Simulation summary

Ca₃Y₃AgS₈ in R-3m, no. 166 | r2SCAN | energy of formation -2.11 eV per atom